Simulation summary

[r2SCAN] Bi₃BrO₄ (space group P4/mmm, no. 123): electron band mass = 0.28 m₀
[PBEsol+D3] Ca4Cd2As2BiSb (space group Cm), on the lattice of Ca4Mg2As2BiSb: electron band mass = 0.09 m₀
[rVV10] C25H23NS (space group C2) (remark: doubtful): electron band mass = 2.05 m₀
[r2SCAN-L] Mg₄PbS₃Se₂ (space group I4mm, no. 107): electron band mass = 0.37 m₀
[r2SCAN+D3(BJ)] TiSOCl6 (space group P-1), -3% biaxial strain in the (001) plane, other dimensions held: electron band mass = 2.59 m₀
[PBEsol] Ag4AlGa3Te8 (space group C2): electron band mass = 0.05 m₀
[r2SCAN] Pb5SnTe6 (space group C2/m) (remark: doubtful): electron band mass = 0.15 m₀
[r2SCAN] S₇SeSnZn₇ (space group P3m1, no. 156): electron band mass = 0.96 m₀
[LAK] SbInO3 (space group Pnma): electron band mass = 0.71 m₀
[r2SCAN+D3(BJ)] C20H16Cl4Cu4As4 (space group P-1) (remark: doubtful): electron band mass = 4.35 m₀
[r2SCAN] Al₄AsGa₂P₅ (space group P3m1, no. 156): electron band mass = 0.34 m₀
[PBEsol] LaO₆PtSb (space group P-31c, no. 163): electron band mass = 2.67 m₀